{"formula": "tetragonal Sm2O2Te", "sg": "I4/mmm, no. 139", "xc": "r2SCAN meta-GGA", "density [g/cm³]": 7.46, "energy above competing phases [meV/atom]": -159}
{"formula": "Rb2CuTaS4", "sg": "Fddd", "xc": "HSE06 hybrid DFT", "calculated band gap [eV]": 3.42}
{"formula": "cubic PtSbTe", "sg": "P2_13, no. 198", "xc": "r2SCAN+rVV10", "mean absorption of a small sphere in water from 700 to 1350 nm [μm² per μm³]": 7.6, "mean absorption of a small sphere in water from 400 to 700 nm [μm² per μm³]": 10.1}
{"formula": "monoclinic ScLa3O6", "sg": "P2_1/c, no. 14", "xc": "HSE06 hybrid DFT", "formation energy [eV/atom]": -3.51}
{"formula": "Li6Zr4S11", "sg": "C2/m", "xc": "r2SCAN meta-GGA", "volume [Å³/atom]": 18.8}
{"formula": "cubic cesium tin trichloride", "sg": "Pm-3m, no. 221", "xc": "r2SCAN+rVV10 with independent particles and HSE06's gap, where absorption reaches 1 per μm", "photon energy at which absorption reaches 1 per μm [eV]": 1.17}
{"formula": "orthorhombic Ag2Na2KCl5", "sg": "Immm, no. 71", "xc": "r2SCAN meta-GGA", "calculated band gap [eV]": 2.69}
{"formula": "hexagonal CuZrSi", "sg": "P6_3/mmc, no. 194", "xc": "GGA-PBEsol", "formation energy [eV/atom]": -0.70}
{"formula": "monoclinic Hg3SeO10Te2", "sg": "P2_1, no. 4", "xc": "G0W0@r2SCAN (with r2SCAN's spin-orbit coupling added)", "calculated least direct gap by G0W0 with spin-orbit coupling [eV]": 3.94, "calculated excess of the least direct gap over the band gap by G0W0 with spin-orbit coupling [eV]": 0.04}
{"formula": "rhombohedral W2MgLa2Ba2O12", "sg": "R-3, no. 148", "xc": "r2SCAN meta-GGA", "density [g/cm³]": 7.37, "energy above competing phases [meV/atom]": 1, "cohesive energy [eV/atom]": 6.49}
{"formula": "tetragonal magnesium nickel hydride", "sg": "P4_12_12, no. 92", "xc": "r2SCAN meta-GGA", "density [g/cm³]": 2.54, "energy above competing phases [meV/atom]": 44, "cohesive energy [eV/atom]": 2.74, "measured": "Mg2NiH4 (C2/c): density = 2.72 g/cm³"}
{"formula": "LiSi2P3", "sg": "Cc", "xc": "r2SCAN+rVV10", "formation energy [eV/atom]": -0.36}
{"formula": "rhombohedral Zr3B4C", "sg": "R-3m, no. 166", "xc": "a learned potential, at 300 K with vibrations, on a structure that the potential relaxed and DFT didn't", "volume at 300 K with vibrations by a learned potential [Å³ per atom]": 10.92}
{"formula": "trigonal Sn2CrTlSe6", "sg": "P-31m, no. 162", "xc": "r2SCAN+rVV10", "calculated band gap [eV]": 0.72}
{"formula": "rhombohedral AuICl2", "sg": "R3m, no. 160", "xc": "r2SCAN+D4", "formation energy [eV/atom]": -0.29}
{"formula": "melilite-type Be2La2GeO7", "xc": "HSE06 hybrid DFT", "calculated least direct gap [eV]": 5.95}
{"formula": "orthorhombic In3AsTe3", "sg": "Amm2, no. 38", "xc": "HSE06 hybrid DFT", "net magnetic moment [μB/atom]": 0.00}
{"formula": "hexagonal Ta3LiK4O10", "sg": "P6_3mc, no. 186", "xc": "HSE06 hybrid DFT", "calculated band gap [eV]": 4.01}
{"formula": "tetragonal ThAsPo", "sg": "P4/nmm, no. 129", "xc": "r2SCAN+rVV10", "volume [Å³/atom]": 28.5}
{"formula": "TmAg2AsS4", "sg": "P2", "xc": "r2SCAN meta-GGA", "density [g/cm³]": 5.78, "energy above competing phases [meV/atom]": 54}
{"formula": "rocksalt scandium antimonide", "sg": "Fm-3m, no. 225", "xc": "r2SCAN meta-GGA", "phonon-limited resistivity at 300 K [μΩ cm]": 16.8}
{"formula": "full-Heusler SnNi2Lu", "xc": "r2SCAN meta-GGA", "mean absorption of a small sphere in water from 700 to 1350 nm [μm² per μm³]": 5.7, "mean absorption of a small sphere in water from 400 to 700 nm [μm² per μm³]": 19.9}
{"formula": "WO3", "sg": "Ima2", "xc": "r2SCAN meta-GGA", "net magnetic moment [μB/atom]": 0.00}
{"formula": "Lu2Pt", "sg": "Pnma", "xc": "r2SCAN meta-GGA", "formation energy [eV/atom]": -1.05}